DFT results

compound & space group & case & method & remark & result \\
\hline
(100)-oriented Ge1 Sn1 Te2 surface & Fdd2 & t$_{film}$ = 15.1 Å & PBEsol & - & E$_{vac}$ − E$_{CBM}$ 4.3 eV \\
Ir1 Sc4 Zn3 & P4/mmm & V$_{Ir}^{×}$ center, 32 atoms per supercell, pure elements as reference & vdW-DF-C09 & doubtful: it includes the strain energy of another functional's geometry & defect formation enthalpy ΔH$_{f}$ 3.1 eV \\
α-Ta$_{2}$C & P$\bar{3}$m1 & Ge$_{Ta}$ center, sublattice concentration 1/18 & HSE06 & - & density of electronic states g(E) within roughly 0.4 eV on either side of the Fermi level 0.205 states/eV per atom \\
(11$\bar{2}$0)-oriented As1 La2 Pd2 Si1 surface & P$\bar{6}$m2 & t$_{film}$ = 4.3 Å & PBEsol & - & calculated electronic band gap 0.0 eV \\
NiAu4 & I4/m & (110) surface, 8.9 Å film & AM05 & - & density of electronic states g(E) within roughly 0.2 eV on either side of the Fermi level 0.602 states/eV per atom \\
AlB2-type HfB$_{2}$ & P6/mmm & Mo$_{Hf}$ center, sublattice concentration 1/8 & PBEsol & - & density of electronic states g(E) within roughly 0.4 eV on either side of the Fermi level 0.165 states/eV per atom \\
4H-SnS$_{2}$ & - & Cr$_{Sn}$ center, sublattice concentration 1/8 & LDA & doubtful: the moment doesn't fit the electron count, so bands are partly filled on this k-mesh & cell spin magnetic moment 2.439 μ_B; highest spin moment of any atom 2.496 μ_B \\
Mo1 N3 Ti2 & P4/mmm & - & TM & - & density of electronic states g(E) within roughly 0.4 eV on either side of the Fermi level 0.721 states/eV per atom \\
La1 Pd7 & Fm$\bar{3}$m & La$_{i}^{×}$ center, 32-atom host supercell & r2SCAN+SOC & - & density of electronic states g(E) within roughly 0.4 eV on either side of the Fermi level 0.588 states/eV per atom \\
AsSb2P3 & Cm & - & r2SCAN-L & doubtful & electron effective mass 0.25 m_e \\
Cr4 Ge1 Se8 & F$\bar{4}$3m & - & v2-sregTM & - & density of electronic states g(E) within roughly 0.4 eV on either side of the Fermi level 0.299 states/eV per atom; DOS spin polarization near E$_{F}$ 66.81 %; highest spin moment of any atom 2.871 μ_B \\
B4 Mn2 Mo1 & Immm & V$_{B}^{×}$ center (9-fold site), 35 atoms per supercell, pure elements as reference & r2SCAN+rVV10 & doubtful: it includes the strain energy of another functional's geometry & defect formation enthalpy ΔH$_{f}$ 1.3 eV \\
(100)-oriented Ba1 Ge3 Zn1 surface & I4mm & t$_{film}$ = 7.1 Å & BLYP & doubtful: it includes the strain energy of another functional's geometry & surface energy per unit area 0.2 J/m^2 \\
Hf3 In2 Pd1 Pt2 Zn1 & - & (010) film, approximately 13 Å in thickness, {10-10}-oriented in the parent hexagonal frame, aluminum in place of the outermost indium & vdW-DF-cx & - & calculated electronic band gap 0.0 eV \\
Ag1 Al8 Ni6 Pt1 & Cmmm & - & GAM & - & density of electronic states g(E) within roughly 0.4 eV on either side of the Fermi level 0.399 states/eV per atom \\
ZnO2 & Pa-3 & (110) surface, 3.4 Å film & PBEsol & - & E$_{vac}$ − E$_{CBM}$ 4.5 eV \\